Computed values

With DFT (r2SCAN), we obtain for hexagonal CePdSn (P-62m) a net magnetic moment μ of 0.00 μB/atom. With DFT (r2SCAN), we obtain for rhombohedral Ca3MnSc3Se8 (R-3m) a net magnetic moment μ of 0.00 μB/atom.